LiAlC2N4 (space group Pbcn), (0 1 1) facet
functional: r²SCAN
surface energy: 0.64 J/m²